When InAsS3Se (P1) is calculated with DFT-PBEsol (remark: doubtful), the hole effective mass (harmonic mean over directions) is 0.957 m0.

When C14H12O8S4 (P-1) (+3.6% strain applied along the [100] axis) is calculated with rVV10 (remark: doubtful: the cell isn't fully relaxed), the hole effective mass (harmonic mean over directions) is 2.189 m0, the strain energy is 0.571 meV per atom and the longitudinal stress in uniaxial tension (+) or compression (−) is 0.462 GPa.

When C10H18Br2N4S2Sn (P-1) (+2.4% strain along the [010] axis, no transverse cell relaxation) is calculated with r²SCAN+rVV10 (remark: doubtful: the cells may differ in a second way, such as a distortion that only some of them made, so their differences needn't come from the stated change), the hole effective mass (harmonic mean over directions) is 3.693 m0.

We ran DFT-PBEsol on Y5InN6 (P2/m) and found that its hole effective mass (harmonic mean over directions) is 0.394 m0.

We ran DFT-r2SCAN on Li3La3Pd2PtSi3 (Imm2) (remark: doubtful) and found that its hole effective mass (harmonic mean over directions) is 0.216 m0.

When HP3-SiS2 (at p = 1.5 GPa) is calculated with DFT-PBEsol, the hole effective mass (harmonic mean over directions) is 0.943 m0.

When TaNbN2 (Pc) is calculated with LMBJ (remark: doubtful), the hole effective mass (harmonic mean over directions) is 0.857 m0.

We ran PBEsol+D3(BJ) on LiCd2GaS4 (I-4) and found that its hole effective mass (harmonic mean over directions) is 0.487 m0.

When BaSrSe2O8 (P-3m1) is calculated with LMBJ (remark: doubtful), the hole effective mass (harmonic mean over directions) is 4.517 m0.

We ran sX-LDA on K2H2Te (C2/c) (remark: doubtful) and found that its hole effective mass (harmonic mean over directions) is 4.654 m0.

When K2SrCd2Te4 (C2/m) (-1.6% (010) biaxial strain) is calculated with DFT-r2SCAN (remark: doubtful), the hole effective mass (harmonic mean over directions) is 0.658 m0.

We ran DFT-HSE06 on NiAs-type BaO (P63/mmc) (at p = 16 GPa) (remark: doubtful: two programs disagree under PBEsol) and found that its hole effective mass (harmonic mean over directions) is 0.947 m0.